compound; space group; case; method; calculated band-gap energy [eV]
V3Mo3Sn2; R-3; 2 + 2 superlattice; HSEsol; 0.00
tetragonal intermetallic ZrTiIr4Cu2; P4/mmm; 2 + 2 superlattice; PBEsol; 0.00
zinc-blende cobalt mononitride; -; -; vdW-DF3-opt2; 0.00
tetragonal intermetallic Fe3Pd2Pt2Ni; I4mm; 1 + 1 superlattice; HSE12; 0.00
WAs; Pnma; -; HSE06; 0.00
Fr2PtH2; I4/mmm; -; PBEsol; 1.22
Ca2Cu2AsSb; Pmma; -; HSE06; 0.37
cubic Laves phase TiCo2; -; -; PBEsol; 0.00